Calculated properties

PET-OMat-S (machine-learned potential) run on Y5Zn2Bi in I4/mcm, In substituting for Zn, 1 in 8 finished: substitution energy = -0.26 eV
PET-OMat-S+D3(BJ) (machine-learned potential) run on Y₃CuGeS₇ in P6₃, #173, sulfur-site chlorine (site 2 of 3), substituted fraction x = 1/28 finished: substitution energy = -0.18 eV